First-principles data

[PBEsol] sinoite (disilicon dinitride oxide), (010) surface, thickness t = 5.5 Å: conduction band minimum below the vacuum level = 3.21 eV